DFT results

Within r2SCAN with HSE06 band edges, magnesium at the indium position (MgIn) in AIS [R$\bar{3}$m, #166] (in the growth that favours it most) (remark: further charges may be stable) is found to have an E$_{form}$ (E$_F$ at midgap) of 0.47 eV.
Within DFT (r2SCAN), As in dilute solid solution in Ti$_3$Ge (titanium germanide) [I$\bar{4}$, #82] (remark: it replaces Ge; with a chemical potential of -2.01 eV for the replaced atom) is found to have a solution enthalpy referenced to the pure solute element of -3.05 eV.
Within DFT (r2SCAN), a (100)-oriented surface of Ca$_5$Si$_4$ (calcium silicide) [C2/m, #12] (Ca-terminated, with CaSi beneath) is found to have a work function of 2.1 eV.
the niobium tetrafluoride (001) surface [I4/mmm, #139] (F-terminated, with NbF$_2$ beneath) was studied in r2SCAN+rVV10, where its calculated forbidden gap width at the crystal surface equals 0.94 eV.
the ordered W$_{0.875}$Mo$_{0.125}$Se$_2$ (0001) surface [P$\bar{6}$m2, #187] (terminated by 4 Se, with 4 W beneath, from the bulk band edges) was studied in r2SCAN+rVV10, where its ionisation energy equals 5.0 eV.
The (111) surface of YRh2 [Fd-3m] (ending in half a plane of Y over 3 Rh) was studied in DFT (r2SCAN), where its work function equals 3.0 eV.
A neutral Ir vacancy in L12 Mn3Ir [Pm-3m] (Ir-rich) was studied in DFT (r2SCAN), where its defect formation enthalpy ΔH$_f$ equals 3.0 eV.
Mg on Li's site in LiTaO3 [Pnma] was studied in hybrid DFT (HSE06) (remark: further charges may be stable), where its (0/+) level relative to the valence band maximum equals 4.24 eV and its (0/+) level's depth below the conduction band minimum equals 0.00 eV.
Ga migration by the interstitial mechanism in InP (zinc-blende, charge +1) was studied in hybrid DFT (HSE06), where its migration energy barrier for 3D percolation equals 1.14 eV.
Within r2SCAN with HSE06 band edges, fluorine at the oxygen position (FO) in ordered Ba$_{0.5}$Sr$_{0.5}$O [R$\bar{3}$m, #166] is found to have a (0/+) level relative to the valence band maximum of 3.99 eV and a (0/+) level's depth below the conduction band minimum of 0.01 eV.
Within r2SCAN+rVV10 with HSE06 band edges, the bromine self-interstitial (Br$_{i}$) in SrThBr$_6$ (strontium thorium bromide) [Pmma, #51] (in the growth that favours it most) is found to have an E$_{form}$ (E$_F$ at midgap) of 3.19 eV.
The (110) surface of YbNi4Au [F-43m] (ending in YbNi2Au over 2 Ni) was studied in DFT (r2SCAN), where its work function equals 3.7 eV.
A (001)-oriented surface of ZrMnIr intermetallic [Imma, #74] (Zr-terminated, with 2 Ir and Zr beneath and, on the other side, terminated by 2 Mn, with Zr beneath) was studied in DFT (r2SCAN), where its mean E$_{surf}$ equals 2.33 J/m^2 and its tensile surface stress averaged over both faces and all in-plane directions equals 2.0 N/m.
A vacancy on the oxygen sublattice (VO) in Al1 B6 O18 Sc1 Sr6 [R$\bar{3}$, #148] (site 18f at 0.01 0.26 0.19) was studied in r2SCAN with HSE06 band edges, where its (0/2+) level relative to the valence band maximum equals 3.81 eV, its (0/2+) level's depth below the conduction band minimum equals 3.09 eV, its (-/0) level relative to the valence band maximum equals 6.00 eV, its (-/0) level's depth below the conduction band minimum equals 0.90 eV, its (2-/-) level relative to the valence band maximum equals 6.46 eV and its (2-/-) level's depth below the conduction band minimum equals 0.43 eV.
Within DFT (r2SCAN), orthorhombic Rh3NdSi2 (110) [No. 74] (terminated by Si over Rh) is found to have a work function of 4.8 eV.
A neutral vacancy on the silicon sublattice (VSi) in barium tetragermanate-type BaSi$_4$O$_9$ [P321, #150] (site 6g at 0.15 0.66 0.41, Si-rich) was studied in DFT (r2SCAN), where its defect formation enthalpy ΔH$_f$ equals 12.0 eV.